DFT results

Formula & Symmetry & Case & Functional & Remark & Result \\
\hline
hexagonal Al$_{3}$Cu$_{3}$Ni$_{2}$ (10$\bar{1}$0) surface & P$\bar{6}$2m, No. 189 & 5.6 Å thick film & PBEsol & - & γ$_{surf}$ 2.08 J/m^2 \\
tetragonal SnIn$_{2}$Au$_{2}$Sb & P$\bar{4}$m2, No. 115 & point defect $\mathrm{Bi_{Sb}}$, 1 in every 4 substituted & PBEsol & - & electronic density of states near the Fermi level (within about 0.4 eV) 0.413 states/eV per atom \\
ZnNiIrSr & - & (11$\bar{2}$0) slab, thickness ~8 Å, Co replacing the outermost Ir atoms & HSE06 & - & net magnetic moment μ 0.38 μB per atom \\
hexagonal InHf$_{4}$N$_{3}$ & P6$_{3}$/mmc, No. 194 & point defect $\mathrm{O_{N}}$ (site 2 of 2), 1 in every 18 substituted & SevenNet-l3i5 (machine-learned potential) & - & substitutional energy -1.10 eV \\
trigonal PbGeTeO$_{6}$ (11$\bar{2}$0) surface & P312, No. 149 & 10.2 Å thick film & HISS+SOC & - & ionization potential (IP) 8.56 eV \\
Ti17Sn & Pmmm & middle pair & HSE06 & - & electronic density of states near the Fermi level (within about 0.4 eV) 0.627 states/eV per atom \\
cubic AlNiPdTi (110) surface & F$\bar{4}$3m, No. 216 & 6.4 Å thick film & EAM (force field) & - & γ$_{surf}$ 1.31 J/m^2 \\
(0001)-oriented EuCd2Sb2 surface & P-3m1 & thickness t = 14.9 Å & r2SCAN & - & net magnetic moment μ 1.40 μB per atom \\
tetragonal Pt$_{2}$HfMgSb$_{2}$ (110) surface & I$\bar{4}$2d, No. 122 & 6.7 Å thick film & SCAN+rVV10 & doubtful: it includes the strain energy of another functional's geometry & γ$_{surf}$ 1.61 J/m^2 \\
Ti3Pd2 & P4/mmm & - & r2SCAN & - & mean atomic volume 15.8 Å³ per atom \\
trigonal Pd$_{2}$Te$_{3}$ & P$\bar{3}$m1, No. 164 & point defect $\mathrm{V_{Pd}}$ (q = 0) (7-fold site), tellurium-rich, 30 atoms/cell & TM & doubtful: it includes the strain energy of another functional's geometry & ΔE$_{f}$ 0.34 eV \\
rhombohedral ZnGeH$_{6}$ & R$\bar{3}$, No. 148 & - & r2SCAN & - & cell parameter a 4.848 angstrom; lattice parameter c 11.88 angstrom \\